DFT results

rhombohedral MgTe (R-3m), F_{i}×, 28-atom simulation cell | r2SCAN+D3(BJ) (remark: doubtful: the moment doesn't fit the electron count, so bands are partly filled on this k-mesh) | net spin magnetization integrated over the cell: 0.750 Bohr magnetons | largest on-site spin moment: 0.081 Bohr magnetons